Task: estimate the DFT-PBE result for CsRbPtCl₆ [F4̄3m, cubic].
Answer: mixing energy relative to Cs₂PtCl₆ and Rb₂PtCl₆ in the Fm3̄m structure 2.428 meV atom⁻¹